| compound | symmetry | theory | reflectance at 450 nm [%] | reflectance at 550 nm [%] | reflectance at 633 nm [%] | reflectance at 650 nm [%] |
|---|---|---|---|---|---|---|
| tetragonal LaZrGe | I4/mmm, no. 139 | DFT-r2SCAN | 42 | 45 | 48 | 48 |
| orthorhombic LaNiCu$_{2}$Ga | Imm2, no. 44 | DFT-r2SCAN | 57 | 61 | 65 | 66 |
| tetragonal Ba$_{2}$IrBiN | P4/mmm, no. 123 | r2SCAN+rVV10 | 41 | 44 | 48 | 49 |
| tetragonal Ba$_{2}$Ag$_{4}$ZnIn$_{3}$ | P-4m2, no. 115 | DFT-r2SCAN | 62 | 70 | 67 | 68 |
| hexagonal LaIrPt | P-6m2, no. 187 | DFT-r2SCAN | 56 | 56 | 58 | 58 |
| rhombohedral Mg$_{3}$RhZn$_{8}$ | R3m, no. 160 | DFT-r2SCAN | 66 | 67 | 68 | 68 |
| monoclinic Ba$_{2}$PtIn$_{2}$ | C2/m, no. 12 | DFT-r2SCAN | 41 | 44 | 50 | 50 |
| Ce2CoRu | Pmmn | DFT-r2SCAN | 46 | 50 | 59 | 60 |
| hexagonal GdPt$_{2}$In | P6$_{3}$/mmc, no. 194 | DFT-r2SCAN | 42 | 45 | 53 | 55 |
| Y2SnSi | Amm2 | DFT-r2SCAN | 46 | 42 | 40 | 40 |
| Zr8CuAl2 | P4/mmm | DFT-r2SCAN | 53 | 59 | 58 | 58 |
| monoclinic Pd$_{4}$Au$_{3}$Ga$_{2}$ | C2/m, no. 12 | DFT-r2SCAN | 46 | 55 | 62 | 64 |
| MgGa2Bi | P4/mmm | DFT-r2SCAN | 77 | 74 | 74 | 75 |
| orthorhombic Au$_{2}$GeBi | Pmmn, no. 59 | DFT-r2SCAN | 63 | 71 | 71 | 71 |
| trigonal La$_{2}$Pd$_{3}$AuSn$_{2}$ | P3m1, no. 156 | DFT-r2SCAN | 35 | 38 | 36 | 38 |
| orthorhombic Ca$_{2}$Cu$_{3}$ | Cmce, no. 64 | DFT-r2SCAN | 50 | 60 | 70 | 70 |
| orthorhombic Ti$_{5}$Rh$_{6}$Zn | Immm, no. 71 | DFT-r2SCAN | 52 | 48 | 46 | 46 |
| tetragonal Ca$_{5}$GeSi$_{2}$ | I4/mcm, no. 140 | DFT-r2SCAN | 49 | 49 | 42 | 41 |
| LaCu2Sb2O4Se2 | I4/mmm | r2SCAN+rVV10 | 23 | 25 | 23 | 24 |
| La2Pd4ZnSn3 | P-4m2 | DFT-r2SCAN | 33 | 52 | 53 | 54 |
| Sr2Au4Ga3Si | P-4m2 | DFT-r2SCAN | 65 | 66 | 66 | 67 |
| orthorhombic HfGaGe | Cmcm, no. 63 | DFT-r2SCAN | 56 | 51 | 49 | 48 |
| hexagonal Sc$_{2}$SeS | P6$_{3}$/mmc, no. 194 | DFT-r2SCAN | 33 | 54 | 60 | 61 |
| tetragonal Pd$_{2}$Zn | I4/mmm, no. 139 | DFT-r2SCAN | 52 | 60 | 63 | 64 |
| hexagonal Zr$_{5}$GeBi$_{3}$ | P6$_{3}$/mcm, no. 193 | DFT-r2SCAN | 45 | 48 | 52 | 53 |
| orthorhombic Ca$_{7}$Al$_{3}$N$_{2}$ | Cmmm, no. 65 | DFT-r2SCAN | 40 | 37 | 33 | 34 |
| tetragonal Ca$_{3}$AgSn$_{12}$ | P4/mmm, no. 123 | DFT-r2SCAN | 79 | 84 | 84 | 84 |
| tetragonal Hf$_{3}$Co$_{2}$Ru | P4/mmm, no. 123 | DFT-r2SCAN | 50 | 45 | 45 | 46 |
| tetragonal IrPt$_{4}$Zn$_{5}$ | P4/mmm, no. 123 | DFT-r2SCAN | 51 | 57 | 62 | 63 |
| orthorhombic LaYPdPt | Amm2, no. 38 | DFT-r2SCAN | 44 | 46 | 46 | 45 |
| tetragonal LaCo$_{2}$SiP | I4mm, no. 107 | DFT-r2SCAN | 40 | 41 | 45 | 46 |
| cubic GeV$_{4}$Se$_{4}$S$_{4}$ | F-43m, no. 216 | DFT-r2SCAN | 34 | 29 | 25 | 26 |